First-principles data

compound & symmetry & case & method & remark & result & observed \\
\hline
SrNbO$_{3}$(101) on indium bismuthide (001), lattice match 2 & - & - & r²SCAN+rVV10 & - & work of separation 1.05 J/m²; shortest distance across 3.14 Å; contact potential -1.90 eV & - \\
InS & Fm-3m & - & r²SCAN+rVV10 & - & shear modulus 16 GPa; Young's modulus 44 GPa & - \\
silicon(110) covered by zirconium & - & - & r²SCAN with HSE06 band edges & - & electron barrier 0.451 eV; hole barrier 0.668 eV & Zr on Si: Schottky barrier for electrons 0.55 eV (n-type Si, contact is silicide formed by reaction of the metal), Schottky barrier for holes 0.55 eV ((111) face, p-type, polycrystalline contact, photoresponse) \\
Fm-3m Ag(110) on Cmc21 BaMgF4(010), fit 2 & - & - & r²SCAN+rVV10 & - & shortest distance across 2.49 Å; interface dipole 0.717 eV & - \\
P4/mmm K2PdCl4(001) on R-3c IrF3(10-11) & - & - & r²SCAN+rVV10 & - & work of separation 0.879 J/m²; shortest distance across 2.24 Å; interface dipole -4.51 eV & - \\
lanthanum scandate (100)/hafnium(0001) interface & - & - & r²SCAN+rVV10 & - & spacing 1.45 Å & - \\
cadmium sulfide (0001) covered by cadmium & - & - & r2SCAN & - & interface energy 0.285 J/m² & - \\
PtSb(10-10) on lithium hydride (100) & - & - & r²SCAN+rVV10 & this method failed a lab check: work of separation & work of separation 0.292 J/m² & - \\
Fm-3m LiF(100) on R-3m NaLuS2(0001), fit 2 & - & - & r²SCAN+rVV10 with HSE06 band edges & - & valence offset (film less substrate) -5.50 eV; conduction offset (film less substrate) 3.11 eV & - \\
Al0.125Ga0.875As0.625Sb0.375/In0.4375Al0.125Ga0.4375As on InP(001) & - & - & HSE06 + spin-orbit coupling & - & electron barrier from the first layer into the second -0.307 eV; hole barrier from the first layer into the second 0.335 eV; theoretical first layer's gap 0.809 eV; theoretical second layer's gap 0.837 eV & - \\
ZnGaHfN3 & Cc & - & PBEsol & - & formation energy -0.81 eV/atom & - \\
yttrium dihydride (111) on calcium fluoride (111) & - & - & r²SCAN+rVV10 & this method failed a lab check: work of separation & work of separation 1.22 J/m² & - \\
Ir$_{2}$CoNb$_{2}$ & Cmmm & - & r2SCAN & - & formation energy -0.42 eV/atom & - \\
F-43m GaAs(100) on Fm-3m AgBr(100) & - & - & r²SCAN+rVV10 & - & work of separation 0.843 J/m²; shortest distance across 2.63 Å; interface dipole 0.509 eV & - \\
Cd2TeF2 & P-3m1 & - & an estimate of the branch point (r²SCAN+rVV10) & - & height of the branch point above the valence-band top 0.21 eV & - \\
Pm-3m YPd3(100) on P4/nmm SnO(001) & - & - & r²SCAN+rVV10 with HSE06 band edges & this method failed a lab check: a barrier's change between two metals on one substrate & electron barrier 0.0157 eV; hole barrier 0.227 eV & - \\
technetium(0001) on calcium oxide (100) & - & - & r²SCAN+rVV10 & this method failed a lab check: work of separation & work of separation 1.07 J/m² & - \\
Hf$_{3}$N$_{2}$ & R-3c & - & r²SCAN+rVV10 & - & density 13.64 g/cm³; energy above competing phases 54 meV/atom; cohesive energy 7.56 eV/atom; states at Fermi level 0.31 per eV per atom & - \\
ruthenium(10-11) on zinc oxide (10-10) & - & - & r²SCAN+rVV10 & - & shortest distance across 2.19 Å; interface dipole 0.400 eV & - \\
gallium phosphide (110) on Zn$_{2}$PN$_{3}$(100) & - & - & r²SCAN+rVV10 & - & work of separation 0.949 J/m²; shortest distance across 1.75 Å; interface dipole 0.697 eV & - \\
gallium(III) selenide (010) on indium tantalate (110) & - & - & r²SCAN+rVV10 & - & work of separation 1.21 J/m²; shortest distance across 1.87 Å; interface dipole -0.0760 eV & - \\
MgGd$_{3}$O & Pm-3m & (221) slab & r2SCAN & - & surface energy 1.00 J/m2 & - \\
Fm-3m Pt(100) on Fd-3m Ge(100) & - & - & r²SCAN+rVV10 with HSE06 band edges & this method failed a lab check: a barrier's change between two metals on one substrate & electron barrier 0.599 eV; hole barrier 0.0721 eV & Pt on Ge: Schottky barrier for electrons 0.57 eV (n-type, ideality factor 1.08, I-V) \\
copper(111) deposited on magnesium chloride (0001), lattice match 2 & - & - & r²SCAN+rVV10 with HSE06 band edges & this method failed a lab check: a barrier's change between two metals on one substrate & electron barrier 2.53 eV; hole barrier 4.47 eV & - \\